First-principles data

The ligand transfer O* + MoF6 → O-MoF5* + F*, which hands F to a top Y atom (originally bonded to 5 O) on clean Y₂O₃(111), bixbyite (D5_3) structure (periodic surface cell, 1.94 nm² in area) was studied in rev-vdW-DF2//r2SCAN+rVV10 (remark: not checked against measurements; its electronic state is in doubt), where its E(product) − E(separated reactants) equals -2.81 eV.